Calculated properties

Hf<sub>2</sub>NbMn<sub>3</sub> intermetallic (Amm2, No. 38) / r²SCAN / compression modulus 101 GPa
LiCr<sub>2</sub>Mo<sub>3</sub>O<sub>12</sub> (lithium chromium molybdenum oxide) (P-1, No. 2) / r2SCAN+U / compression modulus 76 GPa
BaPtIn6 (P4/mmm) / r²SCAN / compression modulus 58 GPa
LiHfSe<sub>2</sub> (lithium hafnium selenide) (P-3m1, No. 164) / r2SCAN+rVV10 / compression modulus 61 GPa
barium disilicate (C2/c, No. 15) / r²SCAN / compression modulus 56 GPa
Na2CuGaO4 (P2/m) / r2SCAN+U / compression modulus 97 GPa
FeB-type manganese monoboride / r²SCAN / compression modulus 272 GPa
Cu2CoO4 (Fd-3m) / r2SCAN+U / compression modulus 184 GPa
monoclinic FeAsO4 (P21/c) / r2SCAN+U / compression modulus 82 GPa
CrSbO4 (I41md) / r2SCAN+U / compression modulus 218 GPa
Ge3MoO6 (C2/c) / r2SCAN+rVV10 / compression modulus 26 GPa
BaMg<sub>2</sub>(AsO<sub>4</sub>)<sub>2</sub> (R-3, No. 148) / r²SCAN / compression modulus 65 GPa
iron orthotantalate (P2/c, No. 13) / r²SCAN / compression modulus 208 GPa
Co<sub>3</sub>Al<sub>2</sub>Si<sub>3</sub>O<sub>12</sub> (Ia-3d, No. 230) / r2SCAN+U / compression modulus 187 GPa
HfZr3O (C2/m) / r²SCAN / compression modulus 130 GPa
ScNi<sub>4</sub>P<sub>2</sub> (scandium nickel phosphide) (P4<sub>2</sub>/mnm, No. 136) / r²SCAN / compression modulus 194 GPa
CuCd2(PO4)2 (P-1) / r2SCAN+U / compression modulus 83 GPa
TlICl<sub>4</sub> (I4/mcm, No. 140) / r²SCAN / compression modulus 16 GPa
BeAl2S4 (I-42m) / r²SCAN / compression modulus 62 GPa
Li<sub>2</sub>Ni<sub>2</sub>N (lithium nickel nitride) (P4/mmm, No. 123) / r²SCAN / compression modulus 115 GPa
Cu<sub>3</sub>Zn intermetallic (P-6m2, No. 187) / r²SCAN / compression modulus 146 GPa
Zn2SnSiN4 (Pmn21) / r²SCAN / compression modulus 181 GPa
Co<sub>5</sub>Al<sub>4</sub>Ge (cobalt aluminum germanide) (R-3m, No. 166) / r²SCAN / compression modulus 187 GPa
aluminium arsenite (R-3, No. 148) / r2SCAN+rVV10 / compression modulus 57 GPa
Mn<sub>2</sub>CrI<sub>4</sub>Br<sub>2</sub> (C2/m, No. 12) / r²SCAN / compression modulus 12 GPa
LiIn4AlSe8 (P-42m) / r2SCAN+rVV10 / compression modulus 32 GPa
AgZn<sub>2</sub>InTe<sub>4</sub> (silver zinc indium telluride) (I-42m, No. 121) / r²SCAN / compression modulus 46 GPa
LiMg<sub>6</sub> intermetallic (P6<sub>3</sub>/m, No. 176) / r²SCAN / compression modulus 36 GPa
BaCu<sub>2</sub>O<sub>2</sub> (barium copper oxide) (I4<sub>1</sub>/amd, No. 141) / r2SCAN+rVV10 / compression modulus 80 GPa
tetragonal TlS (I4/mcm) / r2SCAN+rVV10 / compression modulus 34 GPa [lab value: bulk modulus 29 GPa (TlSe type (TlS I), polycrystal, 298 K, high-pressure X-ray diffraction)]
TiTa intermetallic (P4/nmm, No. 129) / PBEsol / compression modulus 149 GPa
Sc<sub>2</sub>CoAgSn<sub>2</sub> intermetallic (P3m1, No. 156) / r2SCAN+rVV10 / compression modulus 85 GPa